formula	symmetry	system	theory	remark	isotropic ³³S hyperfine constant [MHz]	b(³³S) [A∥ = a + 2b] [MHz]
boron nitride (BN)	F-43m, #216	H in an interstitial position paired with N-site S, charge +1, spin 1/2, about Cs symmetry, nucleus: S with 4 B at 1.72 to 1.80 Å, part of the defect, 1.72 Å from the atom with the most spin	r²SCAN on HSE06 geometries	this charge is never the stable one; the isotropic part lacks core polarization	-14.3	-1.42
diamond cubic silicon	-	Zn substitutional paired with a S substitutional, charge +1, spin 1/2, about Cs symmetry, nucleus: S with 3 Si at 2.34 to 2.35 Å and 1 Zn at 2.59 Å, part of the defect, 4.03 Å from the atom with the most spin	r²SCAN on HSE06 geometries	probably depends on the cell's size; the isotropic part lacks core polarization	-0.10	0.58
wurtzite ZnO	P63mc	Na on Zn's site next to S on O's site, charge 0, spin 1/2, about C3v symmetry, nucleus: S with 3 Zn at 2.28 Å and 1 Na at 2.60 Å, part of the defect and with the most spin	r²SCAN on HSE06 geometries	this charge is never the stable one; the isotropic part lacks core polarization	28.7	38.0
2H-aluminum nitride	-	N-site S, charge 0, spin 1/2, about Cs symmetry, nucleus: S with 4 Al at 2.21 to 2.31 Å, part of the defect, 2.31 Å from the atom with the most spin	HSE06 hybrid DFT	the isotropic part lacks core polarization	-0.59	0.09